Computed values

DFT (PBEsol) predicts that WCoF6 in R-3 has a calculated E_gap of 0.00 eV. HSE06 hybrid DFT gives LuP2O4Cl in P4/mmm a calculated E_gap of 0.62 eV.